First-principles data

interstitial H near the interface of amorphous Al2O3 on amorphous InGa3Zn2O8, 4.1 Å into the amorphous Al2O3 from interface 2, bonded to 1 O at charge +1, bonded to 2 Al at charge -1
functional: HSE06
remark: one site in one model; one charge is only metastable; its depth differs with its charge; this method missed its lab check
transition level above valence band of amorphous InGa3Zn2O8 (+1/-1): 3.65 eV
transition level below conduction band of amorphous InGa3Zn2O8 (+1/-1): -0.78 eV
transition level above valence band of amorphous Al2O3 (+1/-1): 3.34 eV
transition level below conduction band of amorphous Al2O3 (+1/-1): 2.10 eV

V_O defect in the interface region of a-HfO₂ on a-InGa₃Zn₂O₈, 1.4 Å into the amorphous InGa3Zn2O8 from interface 1
functional: HSE06
remark: one site in one model; one charge is only metastable; includes a wider rearrangement of the stack; a lower structure may be missing; this method missed its lab check
transition level above valence band of amorphous InGa3Zn2O8 (+2/+1): 4.22 eV